Computed values

Compound	Symmetry	Case	Theory	Remark	Result
unsupported (001) slab of rutile TiO2 (space group P42/mnm) containing 10 cation layers	-	2×2 slab, coverage of 4 NH3 per 84 Å² on each face	LDA on r2SCAN+rVV10 geometries	not checked against measurements	E_surf (mean of both faces, relative to the crystal and free NH3 at 0 K) 0.47 J m-2; adsorption energy per NH3 relative to the bare film (negative if favorable) -1.461 eV
Si–N bond-breaking step in wet etching of silicon nitride by aqueous HF in the presence of H3O⁺ (Si(OH)-NH at one corner of a Si4(NH)6 cage cluster, H at the others)	-	with 3 extra waters treated explicitly, 1 mol L⁻¹ preassembled etchant, direct pathway involving no adduct	r2SCAN-D4/SMD//B3LYP-D4	this method missed its lab check	ΔG_RC relative to isolated reactants (T = 25 °C) -32.1 kJ mol⁻¹; Gibbs free energy of the transition state (Si–F formation, Si–N cleavage) relative to the separated reactants at 25 °C -16.9 kJ mol⁻¹; G_rel of the product complex (25 °C, reference: infinitely separated reactants) -155.3 kJ mol⁻¹
(100)-oriented β-ZrF4 surface	-	ligand transfer F* + HI → I* + HF, which hands I to a top Zr atom (originally bonded to 6 F), in-plane supercell area: 1.54 nm2	HSE06-D3(BJ)//r2SCAN+rVV10	not checked against measurements	E_ads before reaction (negative = bound) -0.59 eV; ΔE_rxn (separated reactants → separated products) 0.22 eV; E(adsorbed products) − E(separated reactants) -0.16 eV; desorption energy of the volatile product 0.38 eV
Ca7Tl3N2	Cmmm	r2SCAN structure, axes c < a < b	LAK + Boltzmann transport with a constant mean free path	the same calculation in r2SCAN missed its lab check; may not be converged; so anisotropic that a polycrystal's value can lie far from the mean	apparent carrier concentration from the magnitude of the mean Hall coefficient at 295 K 1.38 ×10²² cm⁻³; Hall mobility per nanometre of carrier mean free path (T = 295 K) 1.98 cm²/(V s)
bare Mo(110)	-	surface Mo atom (bonded to H and 10 Mo, and to C of the adsorbate; level with the adsorbate-free surface's top heavy atom; one of 2 alike) beside intact adsorbed Pt(MeCp)Me3, coverage 0.89 per nm²	r2SCAN+rVV10	partly dissociated, with a bond stretched by over 18%	Mo–H bond length 2.02 Å; lower end of the Mo–Mo bond-length range 2.61 Å; largest bond length d(Mo–Mo) 3.17 Å; Mo–C bond length to the adsorbate 2.29 Å
SiO2(101) (α-cristobalite, 4.9 single silanols/nm²)	-	band of the Si-C stretch of CH2 bonded to C and Si (mixed with the skeletal bend at Si bonded to C, two Cl and O; symmetric Si-O stretch of O bonded to two Si; one mode per cell) at the reacting site after the step O-H* + Si(nPr)Cl3 → O-Si(nPr)Cl2* + HCl, slab model with a cell area of 1.6 nm²	rev-vdW-DF2	such values missed their lab check in r2SCAN+rVV10; the product may have lower forms	harmonic vibrational frequency 762 cm^-1
the reaction Al(acac)* → Al* + acac* on Ru(10-15)	-	acac: acetylacetonate	harmonic transition-state theory on r2SCAN+rVV10//rev-vdW-DF2	the same calculation in rev-vdW-DF2 missed its lab check on barriers; the barrier may be too low, as DFT didn't follow the whole path	log10 k_fwd (s⁻¹) at 200 °C 0.0; log10 k_fwd (s⁻¹) at 300 °C 2.3; log10 k_fwd (s⁻¹) at 400 °C 3.9; log10 of the site-normalized backward rate constant in s⁻¹ at unit coverages, 300 °C 5.4
Si(100)-(2×1) passivated with one H per dimer atom (two per dimer)	-	etch step F2(g) → F (on a further Si and a further Si) + F (on its neighbour Si), with the surface's Si-Si parted (the first reaction of F2 near the Ge-Si back bond of (*Si)2(*SiH)GeH; Ge in place of the reacting Si atom), in-plane supercell area: 1.18 nm2	r2SCAN+rVV10	this method missed its lab check on barriers; another bond may react more easily; no saddle was found	ΔE‡ relative to the initial state 0.00 eV
aqueous SiF3-CH(SiH3)2 + HF reaction (Si-C cleavage, SiC or SiCO cluster model)	-	3 added explicit waters, c(etchant) = 1 mol/L, along the associative path	ωB97M-V/SMD//B3LYP-D4	this method missed its lab check	electronic energy of the reactant complex relative to the isolated reactants -24.0 kJ mol⁻¹; ΔE_elec of TS1 (Si–F formation, H transfer) vs. separated reactants -19.7 kJ mol⁻¹; electronic energy of the intermediate (IM, adduct) relative to the separated-reactant asymptote -52.7 kJ mol⁻¹; electronic energy of the second transition state relative to the separated reactants (Si-O forms, Si-C breaks and 2 H transfers) 94.7 kJ/mol; electronic energy of the exit-channel complex relative to the separated-reactant asymptote -127.3 kJ mol⁻¹
alpha-beryllia	-	F dopant on an O site, charge state +1	HSE06	-	smallest eigenvalue of the on-site force-constant matrix of F 8.2 eV/Å²; F self-force constant in the principal direction of intermediate stiffness 8.6 eV/Å²; on-site IFC of F (stiffest axis) 8.6 eV/Å²
BaAg2	P6/mmm	r2SCAN structure	PBEsol	-	product of bulk resistivity and electron mean free path for current along a, with constant mean free path 19.2 ×10⁻¹⁶ Ω m²; c-axis ρ₀λ figure of merit in the constant-mean-free-path approximation 32.2 ×10⁻¹⁶ Ω m²; constant-mean-free-path ρλ (harmonic mean over the three principal axes) 22.2 ×10⁻¹⁶ Ω m²
gaseous NiCl2(OMe2)	-	-	PBE0-D3(BJ)	-	E_BS(M_S = 0) − E(S = 1) 56.3 kJ mol⁻¹
β-silicon nitride	-	Se dopant on a N site, 3-fold Si-coordinated N site, mean distance 1.73 Å, total magnetic moment 1 μB for q = 0 and 0 μB for q = -1	HISS	one charge is never the lowest (negative U); this method missed its lab check	transition level ε(-/0) measured from the VBM 4.28 eV; transition level ε(-/0) measured down from the CBM 2.35 eV
reaction Ta(N(CH3)2)* + H* → Ta* + HN(CH3)2* on N-terminated ε-TaN(10-11)	-	-	harmonic transition-state theory on RPBE//rev-vdW-DF2	the saddle is only one stage's, and another may be higher; DFT didn't follow the whole path	log10 of the site-normalized forward rate constant in s⁻¹ at unit coverages, 200 °C -18.0; log10 of the site-normalized forward rate constant in s⁻¹ at unit coverages, 300 °C -12.8; log10 of the site-normalized forward rate constant in s⁻¹ at unit coverages, 400 °C -9.1; log10 of the site-normalized backward rate constant in s⁻¹ at unit coverages, 300 °C 2.4
amorphous In-Ga-Zn oxide (In:Ga:Zn = 1:1:4)	-	Ga atom (bonded to 4 O; 3.85 Å from the defect) at an O vacancy holding one H (charge -1; as H on metal; the missing O was bonded to 4 Zn; nearest metals Zn at 1.5 Å, Zn at 1.7 Å, In at 2.1 Å, Zn at 2.7 Å and Zn at 3.3 Å)	LAK on r2SCAN geometries	such values missed their lab check; a learned potential made the glass; it may ionize in a larger cell; metals trap two of the electrons, and in HSE06 such forms are almost never as stable as charge +1	⁷¹Ga quadrupole coupling C_Q (eQV_zz/h) -13.8 MHz
Sr3Ti2O7 in the Ruddlesden-Popper structure with 4 substitutional Pb on the Sr sublattice per 2-formula-unit cell	-	most stable of the configurations tested, unstressed C2/m structure	r2SCAN+rVV10	not checked against measurements; functionals give different space groups	ECoN(Sr) 11.8; max. Sr displacement from ideal site 0.00 Å; avg. bond distance for Ti 1.929 Å; minimum Ti bond distance d_min 1.802 Å; ECoN(Ti) 5.3; max. Ti displacement from ideal site 0.08 Å
the gas-phase reaction GeH2(PMe3) → GeH2 + PMe3	-	-	a collision-limit estimate on r2SCAN-D4//PBE0-D3(BJ)	not checked against measurements	upper-limit estimate of log10(k_∞ / s⁻¹) at T = 200 °C -1.0; upper-limit estimate of log10(k_∞ / s⁻¹) at T = 300 °C 2.1; upper-limit estimate of log10(k_∞ / s⁻¹) at T = 400 °C 4.3
slab model of the monoclinic HfO2 (-101) surface (P21/c, free-standing, 8 cation layers)	-	2 N substituted for 3 O, 1× per 35 Å² surface cell on each side	r2SCAN+rVV10	not checked against measurements	interlayer spacing between cation layers 1 and 2 (numbered from the surface, averaged over both faces) 1.590 Å; interlayer spacing between cation layers 2 and 3 (numbered from the surface, averaged over both faces) 1.916 Å; interlayer spacing between cation layers 3 and 4 (numbered from the surface, averaged over both faces) 2.056 Å; interlayer spacing between cation layers 4 and 5 (numbered from the surface, averaged over both faces) 1.962 Å
O-terminated TiN(111) (1 ML of O on the sites of the next N layer, with H on one third of the O atoms)	-	F atom (in C4HF5, which has no bond to the surface; bonded to C; F-C 1.32 Å; one of 4 alike) of reacted hexafluorobutadiene (split into C4HF5 (with H from the slab, with no bond to the surface) and HF (with H from the slab, with no bond to the surface)), at a coverage of 1.08/nm²	r2SCAN ΔSCF on r2SCAN+rVV10 geometries	not checked against measurements; an idealized termination; other products may be lower	F 1s CLS w.r.t. C-bound F in C4F6(g) (heavy-neighbour distance 1.31 Å, adsorbate-free surface WF added) -3.63 eV; initial-state part of the F 1s shift (relative to F bonded to C in gaseous C4F6, 1.31 Å from its heavy neighbour, after adding the adsorbate-free surface's work function) -2.24 eV; final-state (screening) part of the F 1s shift (relative to F bonded to C in gaseous C4F6, 1.31 Å from its heavy neighbour, after adding the adsorbate-free surface's work function) -1.39 eV
ordered Hf0.5Zr0.5O2	Pc, monoclinic	Al dopant on a Zr site, polar orthorhombic phase, Hf and Zr in alternate (001) planes, charge +1, spin 1, about C1 symmetry, nucleus: Al with 6 O at 1.90 to 2.03 Å, part of the defect, 1.95 Å from the atom with the most spin	r2SCAN on HSE06 geometries	a lower, rearranged state exists	²⁷Al nuclear quadrupole coupling constant (NQCC) 5.89 MHz; ∫(ρ↑ − ρ↓) dV over the atom's Voronoi cell -0.015 electrons
Ti_Mo–H_ad defect pair in a free-standing trigonal-prismatic (2H) MoTe2 monolayer	-	-	HSE06	the same atoms are lower as another defect; such sites, shapes and spins missed their lab check	nearest-neighbour Ti–H distance in charge state +1 1.84 Å; q_Bader(Ti), charge state +1 1.43 e; nearest-neighbour H–Ti distance in charge state +1 1.84 Å; q_Bader(H), charge state +1 -0.25 e; spin magnetic moment per supercell, charge state 0 1 μ_B; nearest-neighbour Ti–H distance in charge state 0 1.84 Å
amorphous In-Ga-Zn-O (In:Ga:Zn = 5:1:6)	-	O atom (bonded to 2 In and 2 Zn; 3.69 Å from the defect) at an O vacancy holding one H (charge -1; as H on metal; the missing O was bonded to 3 In; nearest metals In at 1.9 Å, In at 2.2 Å, In at 2.4 Å, In at 2.5 Å and Ga at 3.6 Å)	HSE06 on r2SCAN geometries	such values missed their lab check; a learned potential made the glass; it may ionize in a larger cell; metals trap two of the electrons, and in HSE06 such forms are almost never as stable as charge +1; includes a lasting rearrangement of the glass	¹⁷O quadrupolar coupling constant C_Q -2.39 MHz
Ti2N (dititanium nitride)	P4_2/mnm, tetragonal	Co interstitial defect	PBEsol on r2SCAN geometries	not checked against measurements	E_sol(Co) vs. bulk Co 2.68 eV
Zn(iPr)2 adsorbed on bare Cu(111)	-	coverage 0.67 per nm², reacted: split into ZnC3H7 (on Cu) and C3H7 (on Cu), 1 Zn-C bond opened	rev-vdW-DF2	the same calculation in r2SCAN+rVV10 missed its lab check; other products may be lower	ΔE_ads, reactive, from the gas phase (exothermic < 0) -1.21 eV